1. Ga2Te3 (space group #109): r2SCAN + spin-orbit coupling (remark: The undoped crystal's own electrons and holes change the coefficient by 10 μV/K or more up to 10¹⁸ per cm³ at 900 K, and the second set's often at heavier doping and lower temperature too. Those values hang on the gap, and on giving electrons and holes the same relaxation time. r2SCAN usually makes a gap too narrow. HSE06 gives these bands a gap of 1.41 eV) 600 K intrinsic carrier concentration 2.2e+15 per cm³, 900 K intrinsic carrier concentration 1.5e+17 per cm³
2. LiNi2P2 (space group #139): r2SCAN Li root mean square displacement (1D RMSD) at 298 K 0.153 Å, Ni root mean square displacement (1D RMSD) at 298 K 0.080 Å, P root mean square displacement (1D RMSD) at 298 K 0.075 Å